Simulation summary

* VSnS₂Se₂ (P3̄m1, No. 164): DFT-HSE06 DOS within ~0.4 eV of E_F 0.123 states/eV per atom, spin polarization around the Fermi energy 90.31 %, highest spin magnetic moment among all atomic sites 1.336 Bohr magnetons
* D022 TaPd3 (I4/mmm), Ti substituting for Ta, 1 in 9: DFT-HSE06 DOS within ~0.4 eV of E_F 0.282 states/eV per atom
* Ba₂CuO₃ (Immm, No. 71), F on the O site (FO) (next to 2 Cu), 1 of 15 replaced: DFT (LDA) DOS within ~0.4 eV of E_F 0.108 states/eV per atom
* Hf2Nb2TiC5 (R3m): HISS DOS within ~0.4 eV of E_F 0.214 states/eV per atom
* Mn₂AuS₄ (Fd3̄m, No. 227): MS-B86bl DOS within ~0.4 eV of E_F 0.431 states/eV per atom, spin polarization around the Fermi energy -77.38 %, highest spin magnetic moment among all atomic sites 2.441 Bohr magnetons
* PdSnF₆ (P3̄1c, No. 163): optPBE-vdW (remark: doubtful: the average over energy may be far from the value at the Fermi level itself, and can even change the other way) DOS within ~0.4 eV of E_F 0.620 states/eV per atom
* CsRu₂As₂ (I4/mmm, No. 139), neutral interstitial O (Oᵢ), 25-site supercell: r2SCAN+rVV10 DOS within ~0.4 eV of E_F 0.651 states/eV per atom
* RbF₂ (I4/mmm, No. 139), Sr on the Rb site (SrRb), 1 of 8 replaced: HISS DOS within ~0.4 eV of E_F 0.795 states/eV per atom
* Pd₄Ge (Cmmm, No. 65): HSEsol DOS within ~0.4 eV of E_F 0.309 states/eV per atom
* Y₄N₃ (I4/mmm, No. 139): TM DOS within ~0.4 eV of E_F 0.353 states/eV per atom
* Ta4FePt (P4/mcc), neutral Pt-on-Ta antisite, 24-atom cell: r2SCAN+rVV10 DOS within ~0.4 eV of E_F 0.814 states/eV per atom
* Nb₄GaC₃ (P6₃/mmc, No. 194), P on the C site (PC) (site 1 of 2), 4.17% P-doped: GAM DOS within ~0.4 eV of E_F 0.333 states/eV per atom
* Ti₃GaC (Cmmm, No. 65): r2SCAN+D3(BJ) DOS within ~0.4 eV of E_F 0.621 states/eV per atom
* Mg2Au3Ag2Hg2 (Cm): WC DOS within ~0.4 eV of E_F 0.255 states/eV per atom
* Ba3Ru2O7 (I4/mmm): DFT-HSE06 DOS within ~0.4 eV of E_F 0.180 states/eV per atom, spin polarization around the Fermi energy -90.87 %, highest spin magnetic moment among all atomic sites 1.270 Bohr magnetons
* WC-type NbN, Fe on the Nb site (FeNb), 1 of 18 replaced: HSE12s DOS within ~0.4 eV of E_F 0.080 states/eV per atom, spin polarization around the Fermi energy 42.67 %, net spin magnetization integrated over the cell 2.95 Bohr magnetons, highest spin magnetic moment among all atomic sites 3.588 Bohr magnetons
* Hf3W3C4Si2 (P3m1), neutral Hf vacancy (site 3 of 3), 48-atom cell: DFT-HSE06 (remark: doubtful: the cells may differ in a second way, such as a distortion that only some of them made, so their differences needn't come from the stated change) DOS within ~0.4 eV of E_F 0.314 states/eV per atom
* WMoCr (P3m1, No. 156): DFT-HSE06 DOS within ~0.4 eV of E_F 0.336 states/eV per atom
* Pd₃Au₇ (C2/m, No. 12), neutral Pd vacancy defect (VPd) (next to 12 Au), 30-site supercell: DFT-r2SCAN DOS within ~0.4 eV of E_F 0.351 states/eV per atom
* La₃Rh₂ (R3̄, No. 148): HSE12s DOS within ~0.4 eV of E_F 0.670 states/eV per atom
* Zr₆NO (R3̄, No. 148), As on the N site (AsN), 1 of 4 replaced: r2SCAN+SOC DOS within ~0.4 eV of E_F 0.612 states/eV per atom
* Cu₃AsS₄ (P4̄3m, No. 215), W on the Cu site (WCu), 1 of 12 replaced: DFT-r2SCAN DOS within ~0.4 eV of E_F 0.310 states/eV per atom
* In₅Sn₂Bi₅ (C2/m, No. 12), Ge on the Bi site (GeBi) (12-fold site), 1 of 15 replaced: DFT-PBEsol DOS within ~0.4 eV of E_F 0.524 states/eV per atom
* NbMo3S7Se (Pm), Bi substituting for Mo (next to 6 S), 1 in 6: optB86b-vdW DOS within ~0.4 eV of E_F 0.221 states/eV per atom